First-principles data

compound, space group, method, result
Ba8Pd4Sc3O18, Pm-3m, DFT-r2SCAN, calculated band gap 0.00 eV
BaFeSi4O10, P4/nmm, r2SCAN+U, "electrons per atom (filled shells, O 2p) 5.2; band centre from the valence band top (filled shells, O 2p) -4.50 eV"